DFT results

Q: What does DFT-PBEsol give for the (100) surface of TiSiO4 (Cmmm) (9.4 Å film)?
A: The E$_{vac}$ − E$_{CBM}$ is 6.86 eV.

Task: estimate the DFT (LDA) result for a (11-20)-oriented surface of ordered Sc$_{0.75}$Al$_{0.25}$N (R-3m) (6.3 Å thick film).
Answer: E$_{vac}$ − E$_{CBM}$ 2.73 eV

Task: estimate the DFT (LDA) result for the (11-20) surface of Al3P2As (P3m1) (7.8 Å film).
Answer: E$_{vac}$ − E$_{CBM}$ 4.60 eV

Task: estimate the DFT-PBE result for a (110)-oriented surface of chalcopyrite CuAlTe$_2$ (10.8 Å thick film).
Answer: E$_{vac}$ − E$_{CBM}$ 4.07 eV

Task: estimate the DFT-PBE result for a (100)-oriented surface of TiO$_2$(B) (17.6 Å thick film).
Answer: E$_{vac}$ − E$_{CBM}$ 4.71 eV
In experiments on TiO2 (phase not stated), the electron affinity is 4.1 eV (from conduction band minimum versus vacuum).

Task: estimate the DFT-PBEsol result for a (100)-oriented surface of ZrSiO$_4$ (I-4m2) (7.4 Å thick film).
Answer: E$_{vac}$ − E$_{CBM}$ 2.64 eV

Q: What does DFT-r2SCAN give for the (11-20) surface of Si3Ge2Sn (P3m1) (8.1 Å film, hydrogen-capped)?
A: The E$_{vac}$ − E$_{CBM}$ is 3.30 eV.

Task: estimate the DFT-PBE result for the (010) surface of Sn3SiGe2C6 (Cm) (15.3 Å film).
Answer: E$_{vac}$ − E$_{CBM}$ 4.49 eV

Task: estimate the DFT-PBE result for a sheet of PbS.
Answer: E$_{vac}$ − E$_{CBM}$ 2.84 eV

Task: estimate the PBE+D3(BJ) result for a freestanding sheet of MoSTe (Cm) (2L) (remark: doubtful).
Answer: E$_{vac}$ − E$_{CBM}$ 3.59 eV

Q: What does DFT-r2SCAN give for a freestanding sheet of Janus SnSSe (layer number N = 1) (remark: doubtful)?
A: The E$_{vac}$ − E$_{CBM}$ is 5.09 eV.

Q: What does DFT-PBE give for a (11-20)-oriented surface of Si$_2$CGe (R3m) (3.4 Å thick film)?
A: The E$_{vac}$ − E$_{CBM}$ is 4.21 eV.

Q: What does DFT-PBEsol give for the (010) surface of diaspore (HAlO2) (Pnma) (4.3 Å film)?
A: The E$_{vac}$ − E$_{CBM}$ is 4.61 eV.

Task: estimate the HSE06@PBE result for a (010)-oriented surface of ordered Sn$_{0.25}$Si$_{0.75}$ (Fmm2) (H-terminated 9.7 Å slab).
Answer: E$_{vac}$ − E$_{CBM}$ 3.56 eV

Task: estimate the vdW-DF-C09 result for a (010)-oriented surface of TaNbO$_5$ (Cm) (9.6 Å thick film).
Answer: E$_{vac}$ − E$_{CBM}$ 4.06 eV

Task: estimate the DFT-PBE result for the (11-20) surface of AgCuCl2 (P3m1) (5.9 Å film).
Answer: E$_{vac}$ − E$_{CBM}$ 4.01 eV

Q: What does HSE06@PBE give for a (010)-oriented surface of β-Ga$_2$Se$_3$ (Cc) (17.5 Å thick film)?
A: The E$_{vac}$ − E$_{CBM}$ is 3.76 eV.

Task: estimate the RPBE result for a (11-20)-oriented surface of wurtzite CuCl (P6$_3$mc) (3.7 Å thick film).
Answer: E$_{vac}$ − E$_{CBM}$ 2.74 eV

Task: estimate the DFT-PBEsol result for the (11-20) surface of Tl2ClBr (R-3m) (9.1 Å film).
Answer: E$_{vac}$ − E$_{CBM}$ 2.69 eV

Q: What does PBE+D3(BJ) give for a (010)-oriented surface of ordered In$_{0.5}$Al$_{0.5}$P (Cm) (10.0 Å thick film)?
A: The E$_{vac}$ − E$_{CBM}$ is 3.86 eV.

Q: What does DFT-PBE give for the (010) surface of BiSb3S2Te4 (Cm) (6.3 Å film) (remark: doubtful: the cells may differ in a second way, such as a distortion that only some of them made, so their differences needn't come from the stated change)?
A: The E$_{vac}$ − E$_{CBM}$ is 4.09 eV.

Task: estimate the DFT (LDA) result for a freestanding sheet of ordered GeS$_{0.25}$Se$_{0.25}$Te$_{0.5}$ (Pm) (layer number N = 1) (remark: doubtful).
Answer: E$_{vac}$ − E$_{CBM}$ 4.04 eV

Q: What does DFT-PBE give for a (11-20)-oriented surface of Sn$_2$CGe (P3m1) (7.9 Å thick film)?
A: The E$_{vac}$ − E$_{CBM}$ is 4.09 eV.

Q: What does DFT-PBEsol give for a (11-20)-oriented surface of ordered Cd$_{0.4}$Zn$_{0.6}$S$_{0.6}$Se$_{0.4}$ (R3m) (6.0 Å thick film)?
A: The E$_{vac}$ − E$_{CBM}$ is 3.88 eV.